Simulation summary

| crystal | space group | functional | remark | energy per atom referenced to the Imma atomic arrangement [meV atom⁻¹] |
|---|---|---|---|---|
| SnPtS4 | Pma2 | HSE06 | - | -10.69 |
| Cu3ZnAl2 | Cmmm, orthorhombic | SCAN+rVV10 | doubtful: it includes the strain energy of another functional's geometry | -0.840 |
| Pb2SeTe | Fd-3m, cubic | HSE06 | - | -13.62 |
| Zr2SeS | Ama2 | r²SCAN | doubtful: it includes the strain energy of another functional's geometry | -7.804 |